{"formula": "titanium tantalum niobium carbide (TiTa2NbC4)", "sg": "#10", "case": "Hf-for-Ta substitution (site 2 of 2), 12.5% Hf doping", "xc": "GGA-PBE", "lattice constant a [Å]": 5.455, "lattice parameter b [Å]": 3.152, "lattice constant c [Å]": 5.464, "average of the 6 shortest interatomic distances from the doping site [Å]": 2.255, "change in average atomic volume [%]": 0.679}